Simulation summary

InCl<sub>2</sub>Br (C2/m) was studied in r2SCAN+D3(BJ), where its mean atomic volume equals 28.2 A^3/atom. Within MACE-MPA-0 (machine-learned potential), FeMo<sub>3</sub>Al<sub>2</sub> (P3m1) (remark: not the ground state) is found to have a mean atomic volume of 14.4 A^3/atom. Within LDA, YCuOSe (P4/nmm) is found to have a CBM effective mass of 0.21 mₑ. HfZrN<sub>2</sub> (I4<sub>1</sub>/amd) was studied in SevenNet-0 (machine-learned potential) (remark: without LO-TO splitting), where its top zone-centre optical mode equals 395 cm-1.